Calculated properties

| Formula | Case | Theory | Calculated band gap [eV] |
|---|---|---|---|
| SrPd$_{2}$Si$_{2}$ | slab model of the (100) surface, thickness ~8 Å, Pt replacing the outermost Pd atoms | HSE06 hybrid DFT | 0.00 |